DFT results

PET-MAD-S 1.6 (machine-learned potential) predicts that Hf5ZrN4 [Pm] has an E_f of -1.58 eV atom⁻¹.